Calculated properties

LAK run on tetragonal TlGaTe2 (thallium gallium ditelluride) [I4/mcm, #140], (101) slab, 5.3 Å thick finished: conduction band minimum below the vacuum level = 3.9 eV
HSEsol run on monoclinic NiWO4 (nickel tungsten oxide) [P2/c, #13], (001) slab, 4.9 Å thick (remark: not the ground state) finished: magnetic moment per atom = 0.3 Bohr magnetons per atom
GGA-PBE run on In3Ga5Sb8 [Pm], neutral Sb vacancy (site 6 of 8), 32-atom cell (remark: doubtful) finished: total magnetic moment per cell = 0.335 Bohr magnetons, largest single-site spin moment (m_max) = 0.031 Bohr magnetons
WC run on monoclinic ordered NbAs0.75P0.25 [Cm, #8], (010) slab, 6.8 Å thick finished: electron work function = 4.1 eV